Simulation summary

Ag2InSe2S [Cc], (010) facet, 6.2 Å film by LDA → N(E) within ~0.2 eV of EF 0.797 states/eV per atom
ordered Hf0.5Zr0.5Ag [P4mm] by SevenNet-0 (machine-learned potential) → c44 48.31 GPa, VRH Poisson's ratio 0.369
SbAsO3, sheet by r²SCAN → ionization energy 6.27 eV
Ti2MnF9 [P-3m1], Cl substituting for F (next to 1 Mn and 1 Ti), 1 in 27 by GGA-PBEsol → substitution energy E_sub 2.55 eV
Ti2NbAl9 [I4/mmm], Ti-site Sc, 1 in 8 by r2SCAN+SOC (remark: doubtful: it includes the strain energy of another functional's geometry) → substitution energy E_sub 0.39 eV
B2 NiAl, Ni-site Rh, 1 in 16 by GGA-PBEsol → N(E) within ~0.4 eV of EF 0.435 states/eV per atom
NiAs-type PdTe, (10-10) facet, 3.6 Å film by PBEsol+DMFT → largest paramagnetic-state d-shell local moment at long times 0.029 μ_B, maximum equal-time d-shell moment 0.698 μ_B, quasiparticle mass renormalization 1.023
Cd4Zn2S3Te3 [P1] by HSE06 → theoretical largest gap near EF 0.984 eV, theoretical gap between the highest occupied and lowest unoccupied levels 0.984 eV
Au4Ag4Sn [I4/mmm], (110) facet, 6.3 Å film by HSE06 (remark: doubtful) → N(E) within ~0.2 eV of EF 0.334 states/eV per atom
Sr2CeAu6Ge6 [Fmmm] by GGA-PBEsol → cell volume per atom 20.7 Å3/atom
Ca3Pd2Au, slab cut parallel to the (110) plane, about 7 Å thick, with Hg for the outermost Au by GGA-PBEsol → work function 3.15 eV
IrAl3 [P4_2/mnm], (100) facet, 16.3 Å film by r²SCAN → surface energy per unit area 1.99 J/m²
CaAl2Se4 [Cccm], neutral Al self-interstitial, 28-atom cell by optB86b-vdW (remark: doubtful) → total spin moment per cell 0.499 μ_B, maximum spin magnetic moment on a single atom 0.061 μ_B
UAl3 [Pm-3m], Sn substituting for Al, 1 in 24 by AM05+SOC (remark: not the ground state; doubtful) → total spin moment per cell 14.01 μ_B
La3Sb2S [P-3m1], (10-10) facet, 7.7 Å film by r²SCAN → surface energy per unit area 1.25 J/m²
BaPdNiZn [R3m], (11-20) facet, 6.5 Å film by r²SCAN → N(E) within ~0.2 eV of EF 0.611 states/eV per atom
In3BiSe [P2_1/m], (001) facet, 9.6 Å film by HISS+SOC (remark: doubtful: it includes the strain energy of another functional's geometry) → surface energy per unit area 0.40 J/m²
V3W [Fm-3m], neutral H interstitial, 32-atom cell, W-rich by PET-OMAD-S (machine-learned potential) → formation energy E_f -0.29 eV
FePdNi3 [P-1], (001) facet, 10.7 Å film by GGA-PBEsol → surface energy per unit area 2.94 J/m²
Li2AgInCl6 [R3], In-site Sn, 1 in 4 by r²SCAN → lattice parameter along the a axis 6.517 Å, lattice parameter c 17.92 Å, average of the 6 shortest interatomic distances from the doping site 2.631 Å, relative change in volume per atom 0.895 %
Ti2W [I4/mmm], neutral Ti-on-W antisite defect, 27-atom cell, Ti-rich by PET-MAD-S 1.6 (machine-learned potential) → formation energy E_f 0.40 eV
La2CoMnO6 [R-3], (11-20) facet, 5.5 Å film by GGA-PBEsol → N(E) within ~0.2 eV of EF 0.589 states/eV per atom, electron spin polarization in an energy window around EF -74.05 %, maximum spin magnetic moment on a single atom 2.981 μ_B
La4RhPd [P4/mcc], (101) facet, 4.7 Å film by SevenNet-l3i5 (machine-learned potential) → surface energy per unit area 0.34 J/m²
YRu6P4 [P-6m2], neutral P vacancy (6-fold site), 33-atom cell by optB88-vdW (remark: doubtful: the average over energy may be far from the value at the Fermi level itself, and can even change the other way) → N(E) within ~0.4 eV of EF 0.605 states/eV per atom